[HSE06 (partly with r²SCAN force constants) + T-matrix and Boltzmann transport] beta-Ga2O3 in C2/m, Cr on Ga's site, octahedral Ga site, charge +1, 2 unpaired electrons, no free-carrier scattering, 1e20 defects/cm³ (remark: the same calculation in r2SCAN missed its lab check on dopants that give free carriers; the defect's scattering is probably a little low; leaves out scattering by the defect's spin or reorientation; the change in the bonds probably reaches beyond the atoms calculated): mean phonon relaxation rate due to defect scattering at 1.5 THz = 9.1 ns⁻¹, mean phonon relaxation rate due to defect scattering at 2 THz = 55 ns⁻¹, mean phonon relaxation rate due to defect scattering at 3 THz = 57 ns⁻¹, mean phonon relaxation rate due to defect scattering at 4 THz = 38 ns⁻¹, mean phonon relaxation rate due to defect scattering at 6 THz = 45 ns⁻¹